Simulation summary

TaGa3 in I4/mmm, on the lattice of TaAl3 by r2SCAN meta-GGA => DOS within ~0.2 eV of EF 0.166 states/eV per atom, isotropic shear modulus μ (Hill approximation) 89.06 GPa, modulus of elasticity (Hill average) 220.0 GPa, elastic stiffness c11 240.8 GPa, elastic stiffness c12 91.45 GPa, elastic stiffness c13 74.64 GPa
LiNi2Sn in Fm-3m, on the lattice of MgNi2Sn by SCAN => DOS within ~0.2 eV of EF 0.664 states/eV per atom, average band velocity magnitude at EF 4.514 10⁵ m/s, spin polarization near the Fermi level -33.36 %, largest local spin magnetic moment μ_spin 0.260 Bohr magnetons